crystal & symmetry & system & method & remark & result \\
\hline
cubic scandium oxide & - & complex formed by a nitrogen substitutional on oxygen and an oxygen monovacancy (N_O–V_O) & PBE0 & N_O–v_O(+6) may not be converged & E(+6/+4) - E_VBM 1.18 eV \\
Al4GaP5 & Imm2, No. 44 & interstitial hydrogen atom (H_i) & HSE06 & - & E(+1/-1) - E_VBM 1.30 eV; E_CBM - E(+1/-1) 0.97 eV \\
ZnTa2O6 & Pbcn & F on O's site, site 8d at 0.22 0.46 0.57 & r2SCAN with HSE06 band edges & - & E(+1/0) - E_VBM 4.63 eV; E_CBM - E(+1/0) 0.02 eV \\
GeTa2O6 & Cc, No. 9 & germanium on the tantalum site (Ge_Ta), site 4a: 0.16 0.25 0.37 & r2SCAN with HSE06 band edges & further charges may be stable & E(0/-1) - E_VBM 1.03 eV; E_CBM - E(0/-1) 2.27 eV \\